Computed values

We ran r²SCAN on a (20-1)-oriented Fe7Ge3 surface (No. 12) and found that its surface formation energy is 1.42 J m-2.